DFT results

According to hybrid DFT (HSE06), Cs<sub>2</sub>Co(CO<sub>3</sub>)<sub>2</sub> (space group C2/m) has a calculated band-gap energy of 4.6 eV.
According to hybrid DFT (HSE06), CsRb<sub>2</sub>LaCl<sub>6</sub> (space group R3) has a calculated band-gap energy of 6.5 eV.
According to DFT (r2SCAN), Mg<sub>4</sub>Pt<sub>7</sub>Ge<sub>6</sub> (space group Im-3m) has a calculated band-gap energy of 0.0 eV.
At the DFT (r2SCAN) level, Sc<sub>4</sub>As<sub>3</sub>Te (space group P6<sub>3</sub>/mmc) shows a calculated band-gap energy of 0.0 eV.